Calculated properties

Compound, Space group, System, Functional, Remark, log₁₀(N_vac/N_host) for a trapped C fraction of 0.5 at T = 100 °C, log₁₀(N_vac/N_host) for a trapped C fraction of 0.5 at T = 400 °C, log₁₀(N_vac/N_host) for a trapped C fraction of 0.5 at T = 800 °C
tantalum nitride (TaN), "P-6m2, No. 187", V_Ta–C complex, r2SCAN+rVV10 on rescaled r2SCAN geometries, not checked against measurements, -41.5, -23.0, -14.4